Calculated properties

According to transition-state theory on HSE06-D3(BJ)//r2SCAN+rVV10, the reaction O-AlEt(OH)* + H2O → O-Al(OH)2* + C2H6 (co-reactant's ligand exchange; following O-H* + AlEt3 → O-AlEt2* + C2H6 and then O-AlEt2* + H2O → O-AlEt(OH)* + C2H6; the grafted Al is bonded to one O and one OH of the surface) on α-cristobalite SiO2(101) with 4.9 single silanols per nm² (1.63 nm² cell) (remark: r2SCAN+rVV10 missed its lab check on barriers) has a log10 of the rate constant of crossing the barrier in s⁻¹ (from the adsorbed state, 400 °C) of 3.0.